First-principles data

O-atom loss on electron ionization of gaseous N2O (products: N2⁺ + O + 2 e⁻), parent molecule: nitrous oxide
functional: PBE0-D3(BJ)//ωB97X-D3(BJ)
Eth (thermochemical, 0 K): 17.76 eV

low-density amorphous structure of InGaZnO4 at 5.53 grams per cubic centimetre, Ga atom (bonded to 4 O; 3.00 Å from the defect) at an O vacancy holding two H (charge 0; as two H on metals; the missing O was bonded to 2 In and 2 Zn; nearest metals In at 2.0 Å, Zn at 2.2 Å, In at 2.3 Å, Zn at 2.5 Å and Zn at 3.5 Å)
functional: HSE06 on r²SCAN geometries
remark: such values missed their lab check; a learned potential made the glass
⁷¹Ga NMR quadrupolar coupling parameter C_Q: 15.8 MHz

NH2/H-terminated Si(100)-(2×1) (one of each per dimer, all NH2 on the same side of the dimer row), Cl atom (bonded to Si; one of 2 alike) of intact adsorbed SiHCl3, adsorbed at an areal density of 0.85/nm²
functional: HSE06 ΔSCF on r²SCAN+rVV10 geometries
remark: not checked against measurements
ΔBE(Cl 2p3/2) vs. Cl bonded to Si in SiHCl3(g): -2.79 eV

gaseous Mo(NMe2)3, name: tris(dimethylamido)molybdenum
functional: ωB97M-V//ωB97X-D3(BJ)
spin degeneracy of the electronic ground state: 4

gaseous PClBr2, name: dibromochlorophosphine
functional: B2GP-PLYP-D3(BJ)//ωB97X-D3(BJ)
vertical ionization potential: 9.93 eV

In/Gd co-substituted wurtzite AlN with cation-site fractions of 12.5% In and 12.5% Gd, zero external stress, random alloy modelled by one Al36In6Gd6N48 SQS, no domain walls
functional: DFT-LDA
remark: the same calculation in r2SCAN+rVV10 missed its lab check
piezoelectric strain constant d33: 9.1 pm/V
piezoelectric strain constant d31: -4.1 pm/V
piezoelectric strain constant d15: -5.3 pm/V
effective thin-film piezoelectric constant d33,f, clamped in plane, along c: 5.82 pm/V

Co(0001), with a full layer of H in fcc hollows, reaction SiMe3(NMe2) → SiMe3* + NMe2* (with further changes of bonds; SiMe3(NMe2) = (dimethylamino)trimethylsilane), 0.84 nm² cell
functional: rev-vdW-DF2//r²SCAN+rVV10
remark: not checked against measurements; a product has no bond to the surface, and might desorb; other bonds change too
E(adsorbed products) − E(separated reactants): 1.41 eV

isolated GaN(10-10) slab of 6 cation planes built from the P6_3mc wurtzite phase, (2×1) surface cell of 33 Å², 1 NH3 adsorbed per side
functional: one-shot HSE06 on r²SCAN+rVV10 orbitals and geometries
remark: not checked against measurements; sensitive to the arrangement of H
ionization energy shift with respect to the bare film (referenced to the bulk band edge, average of both faces): -0.66 eV

O vacancy close to the interface between SiO2 and 4H-SiC(11-20), within a-SiO2, 3.0 Å beyond interface 2, first shell of 2 Si
functional: HSE
remark: one site in one model; one charge is only metastable; this method missed its lab check; includes rebonding
E_vert(+1 → 0) − EV in 4H-SiC: 1.66 eV
E_relax after vertical transition (+1 → 0): 2.12 eV
ΔQ (+1/0): 4.4 amu^½ Å

nitrogen-on-oxygen substitutional defect in amorphous indium-gallium-zinc oxide (In:Ga:Zn molar ratio of 1:3:2)
functional: r²SCAN
remark: a learned potential made the glass; not checked against measurements, and a related check on crystals missed; a single hole may be bound too weakly
standard deviation over sites of the Fermi level at which charge states +1 and 0 have equal formation energy: 0.40 eV
standard deviation over sites of the Fermi level at which charge states 0 and -1 have equal formation energy: 0.25 eV
standard deviation over sites of the (+1/0) transition level above the valence band maximum: 0.40 eV
standard deviation over sites of the (0/-1) transition level above the valence band maximum: 0.26 eV

Mg2Ir5AlB2 (space group P4/mbm), r2SCAN lattice parameters and atomic positions
functional: r²SCAN
(ρ₀λ)_a, constant mean free path: 21.5 ×10⁻¹⁶ Ω m²
ρ₀λ product along c (constant mean free path approximation): 9.53 ×10⁻¹⁶ Ω m²
resistivity × mean free path (constant MFP, based on direction-averaged conductivity): 15.1 ×10⁻¹⁶ Ω m²

BaZn2Sn2 (space group P4/nmm), r2SCAN structure
functional: HSE
G/A (ballistic) across (001): 0.0935 ×10¹⁵ S/m²
G/A (ballistic) across (100): 0.395 ×10¹⁵ S/m²
G/A (ballistic) across (110): 0.357 ×10¹⁵ S/m²
G/A (ballistic) across (101): 0.368 ×10¹⁵ S/m²
G/A (ballistic) across (111): 0.344 ×10¹⁵ S/m²

gaseous OsI, name: osmium monoiodide
functional: ωB97M-V//ωB97X-D3(BJ)
remark: not checked against measurements; includes a large, rough spin-orbit shift; not a one-electron transition, so may not be a spectrum's first strong band
vertical ionization potential: 8.33 eV

HZO (HfZrO4) (space group P-1), point defect Gd_Zr, ordered alloy
functional: HSE
shortest Gd–O separation, defect charge +1: 2.20 angstrom
displacement of Gd from the lattice site in charge state +1: 0.20 angstrom
shortest Gd–O separation, defect charge -1: 2.20 angstrom
displacement of Gd from the lattice site in charge state -1: 0.05 angstrom

a-SiO2 with 4.1 OH/nm², reaction O-H* + (O)2HfCl2* → (O)3HfCl* + HCl (later ligand exchange; following O-H* + HfCl4 → O-HfCl3* + HCl and then O-H* + O-HfCl3* → (O)2HfCl2* + HCl; the grafted Hf is bonded to two O and one OH of the surface), cell cross-section 1.45 nm² parallel to the surface
functional: transition-state theory on r²SCAN+rVV10
remark: this method missed its lab check on barriers; one patch of a glass that a learned potential made; the products lie above the transition state
log10[k(100 °C)/s⁻¹]: 1.5
log10[k(200 °C)/s⁻¹]: 4.0
log10[k(300 °C)/s⁻¹]: 5.7
log10[k(400 °C)/s⁻¹]: 6.8

WF6 adsorbed on bare bixbyite In2O3(111), coverage 0.56 per nm², intact
functional: r²SCAN+rVV10
remark: at best metastable, as a reacted form is lower in r2SCAN+rVV10
net QTAIM charge of the adsorbate: -0.44 e
E_vac(after adsorption) − E_vac(before adsorption): 0.82 eV